Simulation summary

1. CaLa₃Mg₅ in P3̄m1, No. 164: r2SCAN formation energy per atom -0.1 eV per atom
2. CuAl2Sn2P5 in C2: r2SCAN formation energy per atom -0.4 eV per atom
3. Mg₂SnO₄ in I4/mmm, No. 139: r2SCAN+rVV10 formation energy per atom -2.4 eV per atom
4. BiGaO₃ in I4/m, No. 87: optB86b-vdW formation energy per atom -1.6 eV per atom
5. Co15Ni2Pd in P-31m: r2SCAN formation energy per atom 0.0 eV per atom
6. KIn3 in I-4m2: r2SCAN formation energy per atom -0.2 eV per atom
7. SrNiAlSi2 in P4/nmm: r2SCAN formation energy per atom -0.5 eV per atom
8. LiMg₆GaO₈ in P4/mmm, No. 123: r2SCAN formation energy per atom -2.7 eV per atom